Calculated properties

Formula  Space group  Method  Density of electronic states g(E) within roughly 0.2 eV on either side of the Fermi level [states/eV per atom]
Ba<sub>2</sub>BiNbO<sub>6</sub>  P4/mmm, tetragonal  GGA-PBE  0.110